Calculated properties

| compound | space group | functional | mean atomic volume [A^3/atom] |
|---|---|---|---|
| orthorhombic Sn2Cs2Cl5Br | Cmmm | GGA-PBEsol | 34.3 |